Computed values

- Al3Sc (space group Pm-3m), L12 structure, in compression along [111], other stresses relaxed: r2SCAN (remark: not checked against measurements; approximate; only a few wavevectors were tested) ideal strength (true stress, limited by phonon instability) 35.8 GPa, compressive engineering strain at first instability 13.9 %